At the r2SCAN+rVV10 level, the reaction Hf-O + HF → Hf-F + H-O of one molecule with one Hf-O bond in non-crystalline HfO₂ (product of attack at the Hf of one HfO5 unit, on a typical 2.01 Å bond whose leaving O was shared by 3 Hf at 104° and 137° to it) (remark: a learned potential made the glass; other bonds change too; the molecule splits at another bond first; the attacked bond doesn't fully break) shows a q_Bader(attacked Hf) of 2.66 e, a q_Bader(leaving O) of -1.32 e, a Bader effective charge of the F atom originating from the molecule of -0.76 e and a Bader charge of the transferred hydrogen of 0.61 e.